Relaxed structures from a DFT study of these cases:
- MoOCl4 adsorbed on α-cristobalite SiO2(101) with 4.9 NH2 per nm²
- the reaction N-H* + MoOCl4 → N-MoOCl3* + HCl on α-cristobalite SiO2(101) with 4.9 NH2 per nm²
- the reaction N-H* + MoOCl4 → N-MoCl4(OH)* on α-cristobalite SiO2(101) with 4.9 NH2 per nm²

They can include metastable forms and reference structures, such as a clean host or a free molecule. Learned potentials proposed many of the starting structures, and made any amorphous part.

A slab (Cl3H23MoN8O57Si32), relaxed in r2SCAN+rVV10 with the first 40 atoms held:
124
Lattice="12.8567 0 0 -2.0524 12.6918 0 0 0 27.5" pbc="T T F"
H 7.08 2.814 6
H 3.353 5.987 6
H -0.375 9.16 6
H 8.755 12.333 6
H 1.73 0.184 6.474
H 10.859 3.357 6.474
H 7.132 6.53 6.474
H 3.405 9.703 6.474
O 5.86 1.102 7.332
O 2.133 4.275 7.332
O 11.262 7.448 7.332
O 7.535 10.621 7.332
Si 6.589 2.542 7.355
Si 2.862 5.715 7.355
Si -0.866 8.888 7.355
Si 8.264 12.061 7.355
Si 2.254 0.294 7.843
O 9.266 0.518 7.774
Si 11.383 3.467 7.843
O 5.539 3.691 7.774
Si 7.656 6.64 7.843
O 1.812 6.864 7.774
Si 3.929 9.813 7.843
O 10.942 10.037 7.774
O 0 2.816 7.898
O 9.129 5.989 7.898
O 5.402 9.162 7.898
O 1.675 12.335 7.898
Si 5.232 0.017 8.345
O 2.383 1.84 8.29
Si 1.505 3.19 8.345
O 11.512 5.013 8.29
Si 10.634 6.363 8.345
O 7.785 8.186 8.29
Si 6.907 9.536 8.345
O 4.058 11.358 8.29
O 7.806 2.577 8.414
O 4.078 5.75 8.414
O 0.351 8.923 8.414
O 9.48 12.096 8.414
Si 1.65 8.068 8.848
Si 10.776 11.237 8.849
Si 9.103 1.719 8.852
O 10.407 2.675 8.866
Si 5.38 4.893 8.851
O 6.681 5.849 8.864
O 2.954 9.018 8.867
O -0.775 12.19 8.864
O 5.266 0.646 9.831
O 1.515 3.821 9.838
O 10.659 7.009 9.817
O 6.954 10.17 9.825
O 5.2 4.317 10.347
O 10.556 10.647 10.333
O 8.902 1.153 10.351
O 1.457 7.496 10.353
Si 4.675 0.388 11.307
O 0.2 2.101 11.313
Si 0.951 3.524 11.32
O 9.301 5.338 11.327
Si 10.039 6.774 11.278
O 5.585 8.52 11.328
Si 6.36 9.939 11.303
O 1.824 11.676 11.308
O 9.027 7.963 11.643
O 5.338 11.139 11.641
O 3.665 1.584 11.694
O -0.096 4.706 11.738
Si 2.072 7.694 11.836
Si -1.696 10.801 11.826
Si 9.474 1.31 11.856
Si 5.761 4.498 11.856
O -0.228 10.136 11.888
O 10.948 0.669 11.97
O 7.233 3.849 12.009
O 3.52 7.019 11.965
O -1.543 12.359 12.234
O 9.6 2.863 12.3
O 5.888 6.051 12.279
O 11.281 6.808 12.324
O 2.171 9.236 12.284
O 5.864 0.405 12.4
Si 12.474 1.012 12.383
O 2.146 3.594 12.403
Si 8.759 4.246 12.397
Si 5.043 7.427 12.394
O 7.551 9.965 12.394
Si 1.263 10.579 12.361
Si -0.273 5.967 12.709
Si 3.46 2.738 12.811
O 4.744 3.728 12.845
O 1.047 6.903 12.847
Si 8.853 9.092 12.812
O 10.171 10.033 12.848
Si 5.131 12.249 12.811
O 8.481 0.531 12.868
N 1.389 11.219 13.937
N 12.555 1.538 13.991
N 9.035 4.904 13.951
N 5.245 8.068 13.956
H 8.832 5.894 14.083
H 5.031 9.056 14.076
H 0.838 12.052 14.114
N 3.167 1.987 14.321
N 8.618 8.345 14.318
N 4.885 11.52 14.324
H 0.605 1.672 14.416
H 11.869 2.182 14.351
N -0.415 5.553 14.396
H 3.899 1.358 14.63
H 7.658 8.258 14.629
H 3.931 11.421 14.644
H 8.693 4.385 14.748
H 11.601 5.073 14.718
H 4.831 7.551 14.721
H 1.24 10.554 14.688
H 2.941 2.617 15.081
H 9.257 8.536 15.074
H 5.534 11.659 15.08
Cl -0.748 8.454 15.216
Cl 2.55 5.248 15.335
Mo 0.67 6.614 15.556
Cl 2.292 8.318 15.771
O 0.157 6.173 17.063

A slab (H24N8O56Si32), relaxed in r2SCAN+rVV10 with the first 40 atoms held:
120
Lattice="12.8567 0 0 -2.0524 12.6918 0 0 0 27.5" pbc="T T F"
H 7.08 2.814 6
H 3.353 5.987 6
H -0.375 9.16 6
H 8.755 12.333 6
H 1.73 0.184 6.474
H 10.859 3.357 6.474
H 7.132 6.53 6.474
H 3.405 9.703 6.474
O 5.86 1.102 7.332
O 2.133 4.275 7.332
O 11.262 7.448 7.332
O 7.535 10.621 7.332
Si 6.589 2.542 7.355
Si 2.862 5.715 7.355
Si -0.866 8.888 7.355
Si 8.264 12.061 7.355
Si 2.254 0.294 7.843
O 9.266 0.518 7.774
Si 11.383 3.467 7.843
O 5.539 3.691 7.774
Si 7.656 6.64 7.843
O 1.812 6.864 7.774
Si 3.929 9.813 7.843
O 10.942 10.037 7.774
O 0 2.816 7.898
O 9.129 5.989 7.898
O 5.402 9.162 7.898
O 1.675 12.335 7.898
Si 5.232 0.017 8.345
O 2.383 1.84 8.29
Si 1.505 3.19 8.345
O 11.512 5.013 8.29
Si 10.634 6.363 8.345
O 7.785 8.186 8.29
Si 6.907 9.536 8.345
O 4.058 11.358 8.29
O 7.806 2.577 8.414
O 4.078 5.75 8.414
O 0.351 8.923 8.414
O 9.48 12.096 8.414
Si 5.378 4.894 8.846
Si 1.649 8.066 8.85
Si 10.776 11.238 8.849
Si 9.103 1.719 8.852
O 10.408 2.672 8.866
O 6.681 5.848 8.865
O 2.953 9.02 8.865
O -0.773 12.189 8.865
O 5.266 0.639 9.835
O 1.541 3.813 9.839
O 10.669 6.991 9.826
O 6.95 10.173 9.824
O 5.18 4.319 10.34
O 1.449 7.493 10.346
O 10.556 10.66 10.34
O 8.886 1.156 10.35
Si 4.683 0.37 11.309
O 0.179 2.114 11.282
Si 0.928 3.547 11.309
O 9.297 5.329 11.332
Si 10.073 6.75 11.301
O 5.581 8.506 11.315
Si 6.358 9.924 11.298
O 1.858 11.643 11.323
O 9.048 7.947 11.648
O 3.656 1.553 11.7
O -0.094 4.734 11.697
O 5.329 11.116 11.654
Si 5.749 4.491 11.842
Si 2.027 7.632 11.85
Si -1.705 10.813 11.835
O 10.944 0.673 11.937
Si 9.469 1.311 11.851
O -0.235 10.151 11.907
O 7.215 3.831 11.976
O 3.507 6.999 11.95
O 9.581 2.859 12.312
O 5.874 6.039 12.289
O 2.134 9.181 12.318
O -1.562 12.367 12.265
O 5.87 0.402 12.405
Si 12.464 1.033 12.36
O 2.116 3.563 12.421
Si 8.734 4.24 12.39
O 11.276 6.774 12.377
Si 5.021 7.415 12.371
O 7.553 9.946 12.384
Si 1.271 10.548 12.363
Si 3.446 2.724 12.794
O 4.727 3.717 12.831
Si -0.289 5.904 12.818
O 1.047 6.824 12.848
Si 8.86 9.079 12.8
Si 5.138 12.241 12.809
O 8.489 0.514 12.866
O 10.172 10.031 12.858
N 5.216 8.075 13.933
N 1.408 11.205 13.94
N 12.546 1.588 13.967
N 8.935 4.899 13.951
H 8.762 5.893 14.076
H 5.022 9.065 14.057
H 0.958 12.105 14.074
H 12.12 2.485 14.163
N 3.193 1.991 14.329
N 8.613 8.347 14.318
N 4.891 11.516 14.33
H 0.607 1.543 14.39
N -0.6 5.35 14.385
H 11.312 5.059 14.601
H 7.644 8.263 14.604
H 3.929 11.434 14.636
H 3.999 1.489 14.683
H 8.568 4.383 14.738
H 4.858 7.553 14.719
H 1.136 10.591 14.697
H 0.099 4.921 14.966
H 2.869 2.612 15.059
H 9.212 8.596 15.088
H 5.517 11.719 15.092
